DFT results

vdW-DF-C09 predicts that tetragonal ordered In₀.₂Ga₀.₄Al₀.₄P (I4̄m2) has a directionally averaged hole effective mass (harmonic mean) of 0.267 m_0.